WC run on AuMg3Zn2 [P4/mmm] finished: electronic density of states near the Fermi level (within about 0.2 eV) = 0.285 states/eV per atom
N12 run on O4VZn2 [Imma], point defect Li_{Zn} (4-fold site), 1 in 8 finished: calculated widest DOS gap near the Fermi level E_F = 0.548 eV, calculated E_gap (HOMO-LUMO) = 0.000 eV